Computed values

amorphous InGaZnO4 of low density (4.75 g/cm³), 8 O atoms (those within 4 Å of the defect) at an O vacancy (charge 0; the missing O was bonded to 2 In and 1 Ga; nearest metals Ga at 1.6 Å, In at 1.8 Å, In at 2.4 Å, Ga at 3.4 Å and In at 3.6 Å)
functional: r2SCAN
remark: not checked against measurements; a learned potential made the glass
site-averaged initial-state O 1s CLBE shift relative to the same sites without the defect: 0.06 eV